Zr2AuAl2 in P4/mbm, (100) surface, 19.7 Å film | rVV10 | density of states N(E) averaged over approximately EF ± 0.2 eV: 0.525 states/eV per atom
Pt5Cu2Ga in #55, (1 0 0) facet, 5.4 Å film | r2SCAN | density of states N(E) averaged over approximately EF ± 0.2 eV: 0.863 states/eV per atom
MgTi2C in #160, (11-20) facet, 9.2 Å film | HSE06 | density of states N(E) averaged over approximately EF ± 0.2 eV: 0.489 states/eV per atom
FeCo2 in #12 | HISS | density of states N(E) averaged over approximately EF ± 0.2 eV: 0.288 states/eV per atom | spin polarization around the Fermi energy: -23.64 % | largest local spin magnetic moment μ_spin: 3.201 μB
Zr6C3O2 in #12, (1 1 0) facet, 4.7 Å film | PBEsol | density of states N(E) averaged over approximately EF ± 0.2 eV: 0.774 states/eV per atom
TiAl2 in #59, (0 1 0) facet, 9.4 Å film | r2SCAN+rVV10 | density of states N(E) averaged over approximately EF ± 0.2 eV: 0.753 states/eV per atom
Mg3YCu3, film, in (0001) orientation,, about 9 Å thick (on the ordered crystal's own axes), with Cd for the outermost Mg | r2SCAN | density of states N(E) averaged over approximately EF ± 0.2 eV: 0.519 states/eV per atom
YCuSb2 in #129, (1 0 0) facet, 6.4 Å film | TASK | density of states N(E) averaged over approximately EF ± 0.2 eV: 0.386 states/eV per atom